DFT results

With LMBJ, we obtain for Au2Cs4HCl (P2/m) a calculated bandgap of 3.28 eV.

With LDA, we obtain for SnAuAg4 (C2) (-3.6% uniaxial strain along [001]) (remark: doubtful) an E_strained − E_unstrained of 7.503 meV per atom.

With LDA, we obtain for Al3CuAs2Se2 (P-4m2) a reciprocal of the direction-averaged inverse hole effective mass of 0.335 m₀, a GH of 35.17 GPa, an E_VRH of 91.67 GPa, a C11 of 136.0 GPa and a C12 of 36.73 GPa.

With DD-PBE0, we obtain for SnHf2GeO8 (Cmmm) a calculated lowest direct band-gap energy E_dir of 4.291 eV.

Calculations on InGaS2 (R3m) with rev-vdW-DF2 yield a V/N of 24.2 Å³/atom.

With PBEsol, we obtain for vanadium (V) (Fddd) a lowest optical-branch frequency at the BZ center (negative for an imaginary mode) of -59.12 cm-1.

Calculations on HfZrS3Se (P3m1) with r2SCAN+rVV10 yield a reciprocal of the direction-averaged inverse hole effective mass of 0.328 m₀.

Calculations on W4TiTa3 (Cmmm) with r2SCAN yield an electron-phonon interaction constant lambda of 0.591 and an electron mean free path (EMFP) at 300 K of 5.944 nm.

With HSE06, we obtain for Ga2YGe2 (I4/mmm) a calculated bandgap of 0.00 eV.

Calculations on PtAuMoTa (Pmmm) (on the lattice of TaMoRhPt) with SCAN+rVV10 yield a DOS within ~0.2 eV of EF of 0.880 states/eV per atom and a mean magnitude of the group velocity on the Fermi surface of 3.685 10⁵ m/s.

Calculations on TeAsF (P3m1) with rVV10 (remark: doubtful: it relaxed to a cell whose proportions differ from the given one's by over 8%) yield a C13 of 34.31 GPa, a C33 of 41.13 GPa, a C44 of 17.88 GPa and a ν_VRH of 0.309.

With PBEsol, we obtain for AlB3P2Sb2 (Cmm2) a lowest optical-branch frequency at the BZ center (negative for an imaginary mode) of 97.96 cm-1.

Calculations on Sn2SrN2 (R-3m) with optB86b-vdW yield a V/N of 19.0 Å³/atom.

With r2SCAN+SOC, we obtain for Ba4Se2BrCl3 (Cm) a V/N of 35.2 Å³/atom.

With SCAN, we obtain for B11 AgTi (P4/nmm) (+1.6% uniaxial strain along [110]) a DOS within ~0.2 eV of EF of 0.377 states/eV per atom, a mean magnitude of the group velocity on the Fermi surface of 4.560 10⁵ m/s, an E_strained − E_unstrained of 1.255 meV per atom and an axial stress under uniaxial loading (tensile positive) of 1.477 GPa.

Calculations on PtBa2O4 (Cmmm) with r2SCAN (remark: doubtful) yield a conduction-band effective mass of 2.36 m₀.

Calculations on Ca6Te2S3Se (C2) with PET-OMat-S (machine-learned potential) yield a lowest optical-branch frequency at the BZ center (negative for an imaginary mode) of 84.71 cm-1.

With r2SCAN, we obtain for Sr2OBrI (C2/m) an enthalpy of formation of -2.61 eV atom⁻¹.

Calculations on Co7Ge (Fm-3m) with HSE06 (remark: without LO-TO splitting) yield a maximum zone-center phonon frequency (no LO-TO splitting) of 308 cm-1.

Calculations on Al4Se3Po2 (C2/m) with HSE06 yield a DOS within ~0.2 eV of EF of 0.240 states/eV per atom.

With LAK, we obtain for Ca2SiTe4 (I-42m) an enthalpy of formation of -0.87 eV atom⁻¹.

Calculations on KCsS2 (Imm2) with HSE06 yield a calculated lowest direct band-gap energy E_dir of 2.990 eV.

With r2SCAN, we obtain for Sn2ZrSr2BaO9 (P3m1) a lowest optical-branch frequency at the BZ center (negative for an imaginary mode) of -104.1 cm-1.

Calculations on Cd6SeS3Te2 (C2) with r2SCAN+D4 yield a conduction-band effective mass of 0.11 m₀.